First-principles data

Q: What does r²SCAN give for CrZn7 (space group Fm-3m)?
A: The electric field gradient (EFG) Vzz at chromium nuclei is -0.41 ×10²¹ V/m², the (Vxx − Vyy)/Vzz at the Cr site is 0.00, the Cr NQCC (absolute value) is 1.48 MHz and the highest NQR transition frequency for Cr is 0.742 MHz.